Calculated properties

r2SCAN run on IrCoGeSi (space group P21), -1% uniaxial strain along [001] finished: lattice constant a = 4.602 Å, lattice constant b = 4.747 Å, lattice constant c = 4.709 Å, density = 11.36 g/cm³, mean distance to the nearest neighbour = 2.322 Å, shortest distance from Si to its first shell of neighbours = 2.288 Å
PBE run on VWO5 (space group Pmm2), +1.5% biaxial strain in the (001) plane finished: lattice constant a = 3.899 Å, lattice constant b = 12.48 Å, lattice constant c = 3.816 Å, density = 5.630 g/cm³, mean distance to the nearest neighbour = 1.843 Å, shortest distance from V to its first shell of neighbours = 1.640 Å